DFT results

B2GP-PLYP-D3(BJ)//ωB97X-D3(BJ) gives gaseous AlMe2(OEt) (name: ethoxodimethylaluminium) (remark: not checked against measurements; the ion is at best metastable) an adiabatic electron affinity of -0.12 eV and an anion vertical detachment energy of 0.68 eV.
DFT-PBEsol gives interstitial As in 4H-SiC (P63mc) (in the lowest form on its migration path) (remark: not checked against measurements) a relaxation volume (charge +3, Fermi level at the valence band top) of 26.4 Å³ and a relaxation volume (charge +3, Fermi level at the conduction band bottom) of 26.9 Å³.